Ba3GeO5 (I4/mcm) by r²SCAN => rigidity modulus 39 GPa, Young's modulus 101 GPa
WSm2C2 (P42/mnm, No. 136) by r²SCAN => rigidity modulus 84 GPa, Young's modulus 211 GPa
RbNbTeO6 (Imma) by r²SCAN => rigidity modulus 90 GPa, Young's modulus 217 GPa
YK4Sb3Te8 (P4332, No. 212) by r2SCAN+rVV10 => rigidity modulus 20 GPa, Young's modulus 49 GPa
Al2BeSiO6 (Cmcm, No. 63) by r²SCAN => rigidity modulus 148 GPa, Young's modulus 363 GPa
MoKO3 (Cmcm, No. 63) by r²SCAN => rigidity modulus 86 GPa, Young's modulus 218 GPa
RhTlTe2 (R-3m, No. 166) by r2SCAN+rVV10 => rigidity modulus 23 GPa, Young's modulus 59 GPa
PtMgBa (P4/nmm, No. 129) by r²SCAN => rigidity modulus 16 GPa, Young's modulus 42 GPa